First-principles data

Ga-doped ZnTe (F-43m, 2.8×10²⁰ cm⁻³, 1.56% of Zn sites substituted), ordered neutral dopants, r2SCAN+rVV10 lattice parameters of the pristine host, spin-orbit coupling neglected
functional: TASK on r2SCAN geometries
remark: not checked against measurements
calculated mean energy of the minority-spin Ga s level in the gap (above the valence band edge): 2.45 eV
calculated bottom of the minority-spin Ga s level in the gap (above the valence band edge): 2.22 eV
calculated top of the minority-spin Ga s level in the gap (above the valence band edge): 2.50 eV
filling of the minority-spin Ga s level in the gap: 0.0 %
share on Ga of the minority-spin Ga s level in the gap: 34 %